Simulation summary

When Hf4PdZn (space group Cmmm) is calculated with MACE-MPA-0 (machine-learned potential), the shear modulus (Hill average) is 51.83 GPa, the Young's modulus (Hill average) is 136.7 GPa, the Poisson's ratio (Hill average) is 0.318, the longitudinal speed of sound in a polycrystal is 3.948 km/s, the transverse speed of sound in a polycrystal is 2.038 km/s and the elastic Debye temperature is 251.8 K. We ran PBEsol+D3(BJ)-ATM on CsK2P (space group Fm-3m) (remark: without LO-TO splitting) and found that its highest zone-center phonon is 144 cm-1. We ran HSE on GaIn3BAs5 (space group Cm) and found that its calculated band gap is 0.56 eV. When Ba1 Ca3 S4 (space group Cmmm) is calculated with GGA-PBEsol, the static dielectric constant is 13.9.